DFT results

crystal, space group, theory, spectral reflectance R(λ) at 450 nm [%], spectral reflectance R(λ) at 550 nm [%], spectral reflectance R(λ) at 633 nm [%], spectral reflectance R(λ) at 650 nm [%]
ScZr₂Zn₂, Cmcm, r2SCAN meta-GGA, 55, 56, 54, 55